Calculated properties

Calculations on Al$_{4}$As$_{4}$CdSe(11$\bar{2}$0) (#160) (6.1-Å-thick slab) with DFT-HSE06 yield a surface energy γ of 0.72 J/m2.
Calculations on the (110) surface of Co4NiAl5 (P4/mmm) (6.0 Å film) with MACE-MPA-0 (machine-learned potential) yield a surface energy γ of 1.97 J/m2.
Calculations on BaBrHO(0 1 0) (#62) (4.3-Å-thick slab) with SevenNet-l3i5 (machine-learned potential) yield a surface energy γ of 0.22 J/m2.
Calculations on the (110) surface of Ti2Mo6Al (C2/m) (8.3 Å film) with EAM (force field) yield a surface energy γ of 2.21 J/m2.
Calculations on Au$_{2}$SbSn(10$\bar{1}$0) (#166) (11.7-Å-thick slab) with DFT-PBEsol (remark: doubtful: the cell, or its vacuum, may be too small for this result) yield a surface energy γ of 0.72 J/m2.
With DFT-r2SCAN, we obtain for Ag$_{3}$Cu(1 1 0) (#123) (4.0-Å-thick slab) a surface energy γ of 1.11 J/m2.
Calculations on the (111) surface of Mg2Si (Fm-3m) (11.0 Å film) with DFT-PBEsol yield a surface energy γ of 0.67 J/m2.
Calculations on InRh$_{3}$(1 0 0) (#139) (3.9-Å-thick slab) with DFT-PBEsol yield a surface energy γ of 1.96 J/m2.
With DFT-r2SCAN, we obtain for In$_{2}$PdSc(0 0 1) (#63) (10.9-Å-thick slab) a surface energy γ of 1.33 J/m2.
With MACE-MPA-0 (machine-learned potential), we obtain for AgHfMgZr(1 1 0) (#99) (11.1-Å-thick slab) a surface energy γ of 1.30 J/m2.
With DFT-HSE06, we obtain for In$_{2}$PdSr$_{2}$(0 1 0) (#12) (8.8-Å-thick slab) (remark: doubtful: it includes the strain energy of another functional's geometry) a surface energy γ of 0.68 J/m2.
With HSE12s, we obtain for AgAuSc(1 1 0) (#123) (5.0-Å-thick slab) (remark: doubtful: it includes the strain energy of another functional's geometry) a surface energy γ of 1.14 J/m2.